r2SCAN+rVV10 predicts that a wurtzite-type Al₀.₆₇Sc₀.₃₃N(0001) capacitor with Ti-terminated TiN(111) electrodes at zero bias (8 cation planes thick, ordered alloy with zigzag chains of the rarer cation, rock-salt TiN strained to fit the film, single domain, with 1/3 O added for each outermost cation at its top interface, polarized away from the top interface) (remark: not checked against measurements; the electrode is strained by up to 5.6%; an interface reacted; sensitive to spin; carriers spilled into the film in r2SCAN+rVV10, so barriers and fields reflect a pinned band edge, not the interface) has an electric displacement at the centre of the film of 122.6 μC/cm2. hybrid DFT (HSE06) gives Ir on the Ga site (Ir_Ga) in cubic gallium arsenide (charge 0, spin 1, about Cs symmetry, nucleus: Ga with 4 As at 2.45 Å, 4.05 Å from the atom with the most spin, mean of 2 alike) (remark: the ground state is unsure; the isotropic part lacks core polarization) a principal value of A(⁶⁹Ga) closest to zero of 41.8 MHz, a middle principal value of A(⁶⁹Ga) by magnitude of 42.9 MHz and a largest-magnitude principal value of the ⁶⁹Ga hyperfine tensor of 52.8 MHz. HSE06 at r2SCAN's lattice predicts that the O-Cl pair (Oᵢ–Cl_O) in monoclinic zirconia [No. 14] (charge state +1, 3-fold coordinated O site, C1 symmetry) has an O-O bond distance at the defect site of 1.451 angstrom. r2SCAN+rVV10 with HSE06 band edges predicts that Ni on the Al site (Ni_Al) in GaAlSb₂ [No. 115] (ordered alloy, under the most favorable growth conditions for the defect, Δμ_Ni = -0.86 eV and Δμ_Al = -0.48 eV relative to the elemental phases) (remark: not checked against measurements) has an E_f(q = 0, EF = E_VBM) of 2.04 eV, an E_f(q = -1, EF = E_VBM) of 2.47 eV, an E_f(q = -2, EF = E_VBM) of 3.45 eV and a formation energy with the Fermi level at midgap of 1.93 eV. HSE06-D3(BJ)//r2SCAN+rVV10 gives the etch step *NH + HCl(g) → Cl (on 1 Ga) + *NH-H (HCl splitting its H-Cl bond; once the site has reacted with 1 HCl) on bare (10-10)-oriented GaN substrate (lateral cell size: 0.99 nm²) a calculated band gap of the thin slab before the reaction step, including surface states of 2.89 eV, a highest occupied level of the slab relative to the vacuum level before reaction of -6.82 eV, an energy of the lowest unoccupied state of the initial slab, referenced to vacuum of -3.93 eV, a calculated electronic band gap of the thin slab model at the end of the step, including surface states, with any evolved gas removed of 2.95 eV, an E_HOMO of the reacted slab (E_vac = 0, any gas product removed) of -7.19 eV and a slab LUMO energy vs. vacuum after reaction, with any gas-phase product removed of -4.23 eV. TASK predicts that near-interface V_N, Si₃N₄ on the polar faces of GaN (Si₃N₄/GaN interface #1 (Ga-polar, (0001)), 1.5 Å on the amorphous Si₃N₄ side) (remark: one site in one model; a metastable level in HSE06; the defect moves or rebonds away from this site; the same calculation in HSE06 missed its lab check) has a +1/0 CTL relative to the GaN VBM of 2.08 eV and a 0/-1 CTL relative to the GaN VBM of 1.32 eV. rev-vdW-DF2 predicts that the elementary step (CH₃)₂NNH₂* ⟶ CH₃N(CH₂)NH₂* + H* on a Ru(0001) surface precovered with trimethylenemethane, C(CH2)3, at 2.9 nm⁻² (1.02 nm² cell, tmm: trimethylenemethane) (remark: this method missed its lab check on clean surfaces' barriers; the barrier may be too high, as the path starts above the reactants' lowest state) has an activation energy from the adsorbed reactant of 1.01 eV, a TS energy vs. gas-phase reactant of 0.47 eV and a coverage-induced shift of the transition-state energy from its clean-surface value, both relative to the gas phase of 1.73 eV. hybrid DFT (HSE06) predicts that monoclinic (P21/c) Hf0.5Zr0.5O2 with Mg on 6.25% of the cation sites and W on 6.25% of the cation sites (stress-free, one quasi-random Hf14Zr14Mg2W2O64 cell) (remark: not checked against measurements) has a mean optical dielectric constant of 4.43. r2SCAN+rVV10 gives the reaction Al-N + H2 → Al-H + H-N of one molecule with one Al-N bond in a-Al₃O₃N (at one 1.93 Å bond picked for a low product, with the attacked Al bonded to 2 O and 2 N, and the leaving N to 4 Al at angles of 100°, 107° and 107° to the bond, in the product) (remark: a learned potential made the glass; other bonds change too) a r(Al_attacked–N_leaving) of 3.20 angstrom, a distance between the attacked Al and the attacking H of the molecule of 1.60 angstrom, a H–H separation between the attacking and transferring atoms of the molecule of 3.16 angstrom and a distance between the leaving N and the transferred H of 1.03 angstrom. hybrid DFT (HSE06) predicts that the Li-Cu pair (Li_Zn–Cu_Zn) in wurtzite zinc oxide (charge 0, spin 1, about Cs symmetry, nucleus: O with 1 Cu at 1.92 Å and 3 Zn at 1.98 to 2.00 Å, 1.92 Å from the atom with the most spin) has an oxygen-17 hyperfine interaction tensor eigenvalue closest to zero of 3.43 MHz, a ¹⁷O A-tensor eigenvalue of intermediate magnitude of -7.71 MHz, a ¹⁷O HFC principal value Aii (greatest in magnitude) of -9.19 MHz and an A_iso^core(¹⁷O) of 6.88 MHz. HSE06 ΔSCF on r2SCAN+rVV10 geometries gives an F atom (in F5Mo; bonded to Mo; F-Mo 1.85 Å) of reacted MoF6 (split into F5Mo (on O and Sn) and F (on Sn)) on clean rutile SnO₂(110) (adsorbed at a surface density of 0.78 × 10¹⁴ per cm²) (remark: not checked against measurements; other products may be lower; less sure, as electrons probably drifted into a level that the hole pulls down) a F 1s XPS chemical shift referenced to the F atom bonded to Mo in the free MoF₆ molecule of -1.80 eV. DFT (r2SCAN) predicts that Cu on the Ga site (Cu_Ga) in cubic gallium phosphide (spin magnetic moments of 2 and 1 μB in charge states 0 and -1, respectively) (remark: such values missed their lab check) has an emission linewidth at 0 K for electron capture by the 0 charge state of 0.11 eV and a spectral width of the emission at T = 0 K (h⁺ capture, initial q = -1) of 0.10 eV. PBEsol on r2SCAN+rVV10 geometries gives a freestanding Hf₀.₅Zr₀.₅O₂ membrane with (100) faces and 6 cation layers, derived from the polar oIII polymorph (Pca2_1) (polar along c, Hf and Zr alternating plane by plane, 1×2 supercell, clean, 1 Mg replacing Hf and 1 missing O per 51 Å² cell, dopants placed in the surface cation layer of the face that had the lower vacuum level prior to doping) (remark: the same calculation in r2SCAN+rVV10 missed its lab check; the doped film is only metastable with the dopants in the middle; includes a rearrangement of a face with the dopants in the middle) a segregation energy relative to the film centre, negative if favourable of -1.218 eV per Mg. DFT (r2SCAN) gives the vacancy-S pair (V_O–S_O) in alpha-quartz silica [No. 154] (most favourable atomic arrangement for each defect charge) (remark: not checked against measurements) a P_min (q = 0), lowest principal value of the elastic dipole tensor Pij (P > 0 for expansion) of -6.7 eV, a second-largest principal component of the elastic dipole tensor for charge state 0 (positive if the defect expands the lattice) of 3.4 eV and a largest principal value of the elastic dipole tensor in charge state 0 (positive for lattice expansion) of 11.0 eV. r2SCAN on r2SCAN+rVV10 geometries gives a surface O atom (bonded to Ta, and to Si of the adsorbate; accepting an H bond from O; 1.1 Å below the adsorbate-free surface's top heavy atom) beside reacted SiH2Cl2 (split into ClH2Si (on O) and Cl (on Ta)) on a-Ta₂O₅ with OH coverage of 4.7 nm⁻² (adsorbed at a surface density of 0.79 × 10¹⁴ per cm²) (remark: one small patch, and a learned potential made the glass; the surface is metastable, as it has a lower form; other products may be lower) a ground-state Bader charge of O of -1.46 e and a q_Bader(O) with the core hole (hole charge included) of -0.85 e. HSE06-D3//r2SCAN+rVV10 predicts that ZnEt2 adsorbed on bare amorphous Al2O3 (not dissociated, surface concentration 0.90E14 cm-2) (remark: not checked against measurements; one small patch, and a learned potential made the glass; at best metastable, as a reacted form is lower in r2SCAN+rVV10; a bond of the surface opens) has an E_slab+ads − E_slab − E_ads,free of -1.52 eV. harmonic transition-state theory on rev-vdW-DF2 predicts that the reaction Al(N(CH3)2)2(iPr-amd)* → Al(N(CH3)2)2* + iPr-amd* on Al-terminated NiAl(100) (iPr-amd: N,N'-diisopropylacetamidinate) (remark: this method missed its lab check on barriers) has a log10 kf(200 °C) in s⁻¹ of 5.2, a log10 kf(300 °C) in s⁻¹ of 6.6, a log10 kf(400 °C) in s⁻¹ of 7.6, a log10 kb (s⁻¹ per site, unit coverages) at 300 °C of -3.2 and a log₁₀ of the surface reaction probability per collision from the gas phase at 300 °C of 0.0. r2SCAN molecular dynamics gives the recoil ejection of Hf from the surface of monoclinic-phase HfO₂(-111) without adsorbates (kick along the outward normal to the Hf atom, which has 6 Hf-O bonds to the surface and lies 0.91 Å below the highest atom, 1.31 nm² cell at 0 K, one trajectory after a recoil of 17.38 eV, the departing fragment being the kicked atoms with any ligands that hung on them, less any that have broken away) a normal kinetic energy of the departing fragment at 13.65 fs of 15.07 eV, a normal kinetic energy of the departing fragment at 25.26 fs of 12.22 eV, a normal kinetic energy of the departing fragment at 41.1 fs of 8.88 eV, a normal kinetic energy of the departing fragment at 58.99 fs of 6.13 eV, a normal kinetic energy of the departing fragment at 78.66 fs of 3.68 eV and a normal kinetic energy of the departing fragment at 108.3 fs of 2.30 eV. HSE06 on r2SCAN geometries predicts that an O atom (bonded to 2 In and 2 Ga; 3.41 Å from the defect) at interstitial H (charge +1; as a hydroxyl; nearest metals Zn at 2.5 Å, Zn at 2.5 Å, Ga at 2.5 Å, In at 2.7 Å and In at 3.2 Å) in non-crystalline In–Ga–Zn oxide with [In]:[Ga]:[Zn] = 2:1:2 (remark: such values missed their lab check; a learned potential made the glass) has a ¹⁷O quadrupolar coupling constant C_Q of 1.90 MHz. DFT (LDA) gives Lu-substituted polar orthorhombic Hf₀.₅Zr₀.₅O₂ with Lu on 6.25% of cation sites and 1.56% of the O sites vacant to compensate it ((111)-oriented film at +2% epitaxial strain, biaxial, one Hf₁₅Zr₁₅Lu₂O₆₃ special quasirandom structure, uniform switching through the t-phase) (remark: not checked against measurements) an energy barrier for polarization reversal of 28.5 meV per formula unit, an energy of the polarization-reversed state with respect to the starting state, for a fixed dopant arrangement of 6.3 meV per formula unit and a Ps = ΔP/2 along the c axis of 47.0 μC/cm2. r2SCAN on r2SCAN+rVV10 geometries gives a surface Ti atom (bonded to 5 O, and to Cl of the adsorbate; 1.5 Å below the adsorbate-free surface's top heavy atom) beside the adsorbed product of the step O-H* + TiCl4 → O-TiCl3* + HCl on hydroxylated anatase TiO2(001), with 4.7 terminal OH per nm² (coverage 0.78 per nm²) (remark: the real surface's full reconstruction is left out; the product may have lower forms; less sure, as electrons probably drifted into a level that the hole pulls down) a q_Bader(Ti) with the core hole (hole charge included) of 2.08 e. DFT (r2SCAN) predicts that an O atom (bonded to 3 In; 2.70 Å from the defect) at interstitial H (charge +1; as a hydroxyl; nearest metals In at 2.6 Å, In at 2.8 Å, In at 2.9 Å, In at 2.9 Å and In at 3.1 Å) in amorphous indium-zinc oxide (5:1 In:Zn) (remark: such values missed their lab check; a learned potential made the glass) has a ¹⁷O quadrupolar coupling constant C_Q of 3.75 MHz and a ηQ of 0.56. RPBE on rescaled r2SCAN geometries gives a freestanding (010) thin film (t = 0.39 nm) of Cu₃Al [No. 59] (a shorter than b, 3 atomic layers, Al/Cu-terminated on both faces, 300 K, current along [001]) (remark: not checked against measurements) a conductance per unit width in the ballistic limit (Fermi energy shifted by -0.2 eV) of 4.99 G₀/nm, a conductance per unit width in the ballistic limit (Fermi energy shifted by -0.1 eV) of 4.81 G₀/nm, a conductance per unit width in the ballistic limit (Fermi energy shifted by +0.1 eV) of 3.86 G₀/nm and a conductance per unit width in the ballistic limit (Fermi energy shifted by +0.2 eV) of 3.39 G₀/nm. DFT (r2SCAN) predicts that the P-P pair (P_Si–P_Ge) in zinc-blende SiGe [No. 216] (an ordered alloy, charge +1, C3v symmetry, local vibrational mode: the only one, 2-fold degenerate) has an E_kin(atom)/E_kin(mode) for the defect P nearest to Si of 0.41, a kinetic energy fraction of the mode localised on the largest contributor of the 3 Si neighbours at 2.30 Å from the defect P of 0.16, a mode KE fraction on one Si at 2.30 Å from defect P (2nd highest of 3 values) of 0.16 and a kinetic energy fraction of the mode localised on the 3rd largest contributor of the 3 Si neighbours at 2.30 Å from the defect P of 0.16.